{"formula": "amorphous SiO₂ with 4.1×10¹⁴ OH/cm²", "case": "reaction O-H* + Ru(EtCp)2 → O-Ru(EtCp)* + EtCpH (Ru(EtCp)2 = bis(ethylcyclopentadienyl)ruthenium) at a full inhibitor layer of butyl(dimethylamino)dimethylsilane (bound by SiMe2(nBu)(NMe2) + H* → SiC6H15* + C2H7N; 2.1 per nm²), in-plane cell area 1.45 nm²", "xc": "r2SCAN+rVV10", "remark": "not checked against measurements; an unconfirmed saddle; one patch of a glass that a learned potential made; the slab has a lower form", "ΔE‡ relative to the separated reactants [eV]": 1.85, "activation energy from the adsorbed state [eV]": 2.58}